β-Si$_3$N$_4$, Bi$_{Si}$ / r²SCAN with HSE06 band edges (remark: spin-orbit coupling matters here, and is left out; the host's gap may be too narrow; this method missed its lab check) / E(-1/-2) - E$_{VBM}$ 4.85 eV / E$_{CBM}$ - E(-1/-2) 0.92 eV
interstitial Ru in phosphosilicate glass, one P to every eight Si, mean over cells' lowest sites / DD-PBE0 on r²SCAN geometries (remark: not checked against measurements; the glass is a bond-switching model; this method may prefer other sites) / E(0/-1) - E$_{VBM}$ 7.39 eV
monoclinic HfO2 (P21/c), vacancy of O, on the O site with 4 Hf neighbours at a mean 2.20 Å, net spin 1 μB at charge -1 and 2 μB at charge -2 / HSE06 hybrid DFT (remark: the spin is unsure) / E(-1/-2) - E$_{VBM}$ 5.66 eV / E$_{CBM}$ - E(-1/-2) 0.06 eV
wurtzite GaN (P63mc), Si on N's site, in its lowest form at each charge / r2SCAN meta-GGA (remark: not checked against measurements) / E(0/-1) - E$_{VBM}$ 1.34 eV / pressure coefficient of the (0/-1) transition level relative to the valence band maximum 8 meV/GPa / shift per unit pressure of the (0/-1) trap depth measured from the conduction band edge, E$_C$ − E$_T$ 28 meV/GPa; vs experiment: GaN (P63mc): defect level above the valence band 224 meV, or 0.224 eV (for Si, acceptor on N site, low concentration)
cuprite (Cu$_2$O), Sn$_{Cu}$ / HSE06 hybrid DFT (remark: spin-orbit coupling matters here, and is left out; a charge may not be stable) / E(0/-1) - E$_{VBM}$ 1.93 eV / E$_{CBM}$ - E(0/-1) 0.10 eV
Si on Se's site in free-standing monolayer InSe / r²SCAN+rVV10 + spin-orbit coupling (remark: such values missed their lab check) / E(0/-1) - E$_{VBM}$ 1.53 eV / E$_{CBM}$ - E(0/-1) 0.52 eV / CTL (0/-1) w.r.t. vacuum -4.71 eV / E(-1/-2) - E$_{VBM}$ 2.45 eV / E$_{CBM}$ - E(-1/-2) -0.41 eV / CTL (-1/-2) w.r.t. vacuum -3.79 eV
bixbyite In$_2$O$_3$ (No. 206), N$_{O}$–H$_{i}$ complex, in its lowest form at each charge / r2SCAN meta-GGA (remark: the pair may not be bound; not checked against measurements) / E(+3/0) - E$_{VBM}$ 0.29 eV / pressure coefficient of the (+3/0) transition level relative to the valence band maximum -21 meV/GPa / shift per unit pressure of the (+3/0) trap depth measured from the conduction band edge, E$_C$ − E$_T$ 54 meV/GPa
quartz (SiO$_2$) (No. 154), As$_{Si}$–v$_{O}$ complex, net spin 0 μB at charge +1 and 1 μB at charge 0, in a metastable form at charge +1 / r2SCAN meta-GGA (remark: this method missed its lab check) / E(+1/0) - E$_{VBM}$ 3.53 eV / E$_{CBM}$ - E(+1/0) 3.08 eV
monoclinic InGaZnO$_4$ (No. 10), Sb$_{Ga}$, with its cations ordered, in its lowest form at each charge / r2SCAN meta-GGA (remark: not checked against measurements) / E(+2/0) - E$_{VBM}$ 1.62 eV / pressure coefficient of the (+2/0) transition level relative to the valence band maximum -2 meV/GPa / shift per unit pressure of the (+2/0) trap depth measured from the conduction band edge, E$_C$ − E$_T$ 22 meV/GPa
Ir on Pt's site beside a vacancy of Se in free-standing monolayer 1T-PtSe2 / r²SCAN+rVV10 + spin-orbit coupling (remark: such values missed their lab check) / E(+1/0) - E$_{VBM}$ -0.14 eV / E$_{CBM}$ - E(+1/0) 1.53 eV / CTL (+1/0) w.r.t. vacuum -5.89 eV / E(0/-1) - E$_{VBM}$ 0.78 eV / E$_{CBM}$ - E(0/-1) 0.62 eV / CTL (0/-1) w.r.t. vacuum -4.97 eV
isolated Ag adatom on an unsupported hBN monolayer / HSE06 hybrid DFT (remark: such values missed their lab check) / E(+1/0) - E$_{VBM}$ 0.98 eV / CTL (+1/0) w.r.t. vacuum -5.59 eV
LiNbO3-type LiTaO$_3$, Zn$_{Ta}$ / r²SCAN with HSE06 band edges + a polaron self-interaction correction (remark: the host's gap is unsure; the carriers probably lie mostly on the host's atoms) / E(-2/-3) - E$_{VBM}$ 1.68 eV / E$_{CBM}$ - E(-2/-3) 3.76 eV
added Cu atom in a-Y$_2$O$_3$, mean over cells' lowest sites / DD-PBE0 on r²SCAN geometries (remark: not checked against measurements; a learned potential made the glass) / E(+2/+1) - E$_{VBM}$ 2.51 eV
wurtzite BeO, Co$_{Be}$ / HSE06 hybrid DFT (remark: less sure for a partly filled d or f shell; the host's gap may be too narrow; this method missed its lab check) / E(-2/-3) - E$_{VBM}$ 9.16 eV / E$_{CBM}$ - E(-2/-3) 0.41 eV
wurtzite AlN (P63mc), Er on Al's site / DD-RSH-CAM (remark: 4f levels left out) / E(+1/0) - E$_{VBM}$ 0.74 eV / E$_{CBM}$ - E(+1/0) 5.66 eV
Si, Sn$_{Si}$–v$_{Si}$ complex, net spin 1 μB at charge +1 and 2 μB at charge 0 / HISS (remark: it has rearranged away from the named sites; the spin is unsure; this method missed its lab check) / E(+1/0) - E$_{VBM}$ 0.28 eV / E$_{CBM}$ - E(+1/0) 1.13 eV
ZrO2 (P42/nmc), Se on O's site / G₀W₀@r²SCAN + r²SCAN relaxation energies (remark: an unsure finite-size correction; the host's gap may be too narrow; not converged with the cell's size; not checked against measurements) / E(+6/+2) - E$_{VBM}$ 2.38 eV
vacancy of Sb in free-standing monolayer antimonene (buckled honeycomb) / r²SCAN+rVV10 (remark: depends on the cell's size; such values missed their lab check) / E(+1/0) - E$_{VBM}$ -0.03 eV / E$_{CBM}$ - E(+1/0) 1.53 eV / CTL (+1/0) w.r.t. vacuum -5.10 eV
vacancy of W in free-standing monolayer WSe2 (2H) under 2% biaxial compression / r²SCAN+rVV10 (remark: such values missed their lab check) / E(-1/-2) - E$_{VBM}$ 1.90 eV / E$_{CBM}$ - E(-1/-2) -0.14 eV / CTL (-1/-2) w.r.t. vacuum -3.36 eV
adatom of Au on free-standing monolayer MoS2 (2H) under 2% biaxial compression / r²SCAN+rVV10 + spin-orbit coupling (remark: such values missed their lab check) / E(+1/0) - E$_{VBM}$ 0.26 eV / E$_{CBM}$ - E(+1/0) 1.66 eV / CTL (+1/0) w.r.t. vacuum -5.77 eV / E(0/-1) - E$_{VBM}$ 1.78 eV / E$_{CBM}$ - E(0/-1) 0.14 eV / CTL (0/-1) w.r.t. vacuum -4.25 eV
zinc-blende Ge$_{0.5}$Si$_{0.5}$, Mn$_{Ge}$ / HSE06 hybrid DFT (remark: less sure for a partly filled d or f shell; a charge may not be stable; this method missed its lab check) / E(-1/-2) - E$_{VBM}$ 0.86 eV / E$_{CBM}$ - E(-1/-2) 0.23 eV
B-Ta$_2$O$_5$, Cl$_{i}$ / DD-RSH-CAM (remark: a lower state may be missing; this method missed its lab check) / E(+1/-1) - E$_{VBM}$ 3.40 eV / E$_{CBM}$ - E(+1/-1) 2.25 eV
Al adatom defect in free-standing monolayer GaSe / r²SCAN+rVV10 + spin-orbit coupling (remark: such values missed their lab check) / E(+2/+1) - E$_{VBM}$ -0.75 eV / E$_{CBM}$ - E(+2/+1) 3.32 eV / CTL (+2/+1) w.r.t. vacuum -6.81 eV / E(+1/-1) - E$_{VBM}$ 1.91 eV / E$_{CBM}$ - E(+1/-1) 0.66 eV / CTL (+1/-1) w.r.t. vacuum -4.15 eV
InP, Na$_{In}$, in its lowest form at each charge / HSE06 hybrid DFT / E(-1/-2) - E$_{VBM}$ 0.52 eV / pressure coefficient of the (-1/-2) transition level relative to the valence band maximum -4 meV/GPa / shift per unit pressure of the (-1/-2) trap depth measured from the conduction band edge, E$_C$ − E$_T$ 92 meV/GPa
tetragonal ordered Ge$_{0.25}$Si$_{0.75}$ (No. 115), C$_{i}$, an ordered alloy / G₀W₀@r²SCAN + r²SCAN relaxation energies (remark: a lower state may be missing; not converged with the cell's size; not checked against measurements) / E(+1/0) - E$_{VBM}$ 0.26 eV
MgO (Fm-3m), Li on Mg's site next to a vacancy of Mg, in its lowest form at each charge / r2SCAN meta-GGA (remark: one charge would lose its carrier to a band; not checked against measurements) / E(0/-1) - E$_{VBM}$ -0.14 eV / pressure coefficient of the (0/-1) transition level relative to the valence band maximum -16 meV/GPa / shift per unit pressure of the (0/-1) trap depth measured from the conduction band edge, E$_C$ − E$_T$ 78 meV/GPa
Y_Mo in free-standing monolayer 2H-MoSe$_2$ / r²SCAN+rVV10 + spin-orbit coupling (remark: such values missed their lab check) / E(+1/0) - E$_{VBM}$ -0.29 eV / E$_{CBM}$ - E(+1/0) 1.75 eV / CTL (+1/0) w.r.t. vacuum -5.77 eV
YAG (Y$_3$Al$_5$O$_{12}$), Ti$_{Al}$, on the 16a site with 6 O neighbours at a mean 1.92 Å / r²SCAN with HSE06 band edges (remark: less sure for a partly filled d or f shell; the carriers may be the host's own; a charge may not be stable; the host's gap may be too narrow; this method missed its lab check) / E(0/-1) - E$_{VBM}$ 6.02 eV / E$_{CBM}$ - E(0/-1) 0.23 eV
Os_Mo in free-standing monolayer 2H-MoTe$_2$ / r²SCAN+rVV10 (remark: such values missed their lab check) / E(0/-1) - E$_{VBM}$ 1.13 eV / E$_{CBM}$ - E(0/-1) 0.04 eV / CTL (0/-1) w.r.t. vacuum -3.94 eV
CuAu-ordered Ga$_{0.5}$Al$_{0.5}$As (No. 115), Sb$_{Ga}$, an ordered alloy / G₀W₀@r²SCAN + r²SCAN relaxation energies (remark: not converged with the cell's size; not checked against measurements) / E(+2/+1) - E$_{VBM}$ 0.84 eV / E(+1/0) - E$_{VBM}$ 1.28 eV
orthorhombic Si$_2$CN$_4$ (No. 41), B$_{N}$, on the 8b site with 1 C neighbours at a mean 1.21 Å / r²SCAN with HSE06 band edges (remark: the host's gap may be too narrow) / E(+2/+1) - E$_{VBM}$ 1.24 eV / E$_{CBM}$ - E(+2/+1) 4.53 eV / E(+1/0) - E$_{VBM}$ 2.90 eV / E$_{CBM}$ - E(+1/0) 2.87 eV / E(0/-1) - E$_{VBM}$ 3.69 eV / E$_{CBM}$ - E(0/-1) 2.08 eV
Zn on Ge's site in free-standing monolayer GeSe (puckered) / r²SCAN+rVV10 + spin-orbit coupling (remark: such values missed their lab check) / E(0/-1) - E$_{VBM}$ 1.60 eV / E$_{CBM}$ - E(0/-1) -0.03 eV / CTL (0/-1) w.r.t. vacuum -3.37 eV